Computed values

Formula & Symmetry & Functional & λ at the reflectance dip [nm] & R at the reflectance dip [%] \\
\hline
Cu₂PdSiS₄ & I4̄2m & r2SCAN & 610 & 5 \\
CaIr2GaP & P4/nmm & r2SCAN & 530 & 45 \\
intermetallic MgCu₅Au₆ & Immm & r2SCAN & 420 & 48 \\
Hf3AuC2 & P63/mmc & r2SCAN & 440 & 37 \\
Zr4C2Se & R-3m & r2SCAN & 440 & 33 \\
intermetallic TiPd₉Zn₂ & P4/mmm & r2SCAN & 460 & 58 \\
intermetallic V₃WMo & C2/m & r2SCAN & 410 & 54 \\
LaY2AlO & P4/mmm & r2SCAN & 400 & 46 \\
intermetallic Sr₂GaAl₂ & C2/m & r2SCAN & 520 & 43 \\
Mg2ScHf3N6 & C2/m & r2SCAN & 730 & 2 \\
LiNiZnGa & F-43m & r2SCAN & 490 & 42 \\
intermetallic FeCo₅ & P6̄2m & r2SCAN & 740 & 58 \\